additional lanthanum atom in the amorphous HfSiO$_{4}$ matrix, defect charge +1, energetically preferred site of each cell, arithmetic mean over cells by DFT-r2SCAN (remark: a learned potential made the glass; charge or spin leaves the guest in some cells) → Bader charge of La 2.18 e, net spin moment 0.0 μB
A-type lanthanum sesquioxide, Hf dopant on a La site ($\mathrm{Hf_{La}}$), q = +1, 4-fold coordinated O site, host O–La bond lengths 2.37–2.45 Å by DFT-r2SCAN → Bader charge of La (one atom 5.4 Å from the defect's centre) 2.10 e
additional lanthanum atom in the amorphous TaC matrix, relaxation started from the biggest holes in the network, averaged over sites by DFT-r2SCAN (remark: a learned potential made the glass) → Bader charge of La (at rest) 1.39 e, Bader volume of La (at rest) 18.2 Å³, magnetic moment of La (at rest) 0 μB, distance from La to its nearest atom (at rest) 2.49 Å
an extra La atom in amorphous Ni50Ta50, relaxed from the largest voids, mean over sites by DFT-r2SCAN (remark: a learned potential made the glass) → Bader charge of La (at rest) 0.90 e, Bader volume of La (at rest) 19.2 Å³, magnetic moment of La (at rest) 0 μB, distance from La to its nearest atom (at rest) 2.54 Å